First-principles data

HfO₂(1̄11) (monoclinic, hydroxylated, 2.3 terminal OH + 2.3 bridging OH + 2.3 H₂O per nm²), surface Hf atom (bonded to 6 O, and to O of the adsorbate; 2.0 Å below the adsorbate-free surface's top heavy atom) beside intact adsorbed iPrOH, coverage 0.76 per nm² / r2SCAN ΔSCF on r2SCAN+rVV10 geometries (remark: its lab check passed, but had no case like this; less sure for a transition metal in a compound) / ΔBE(Hf 4f7/2) vs. the substrate peak 0.28 eV / Hf 4f7/2 XPS shift due to initial-state effects, measured from the substrate's own peak 0.17 eV / final-state contribution to the Hf 4f7/2 core-level shift relative to the substrate peak 0.11 eV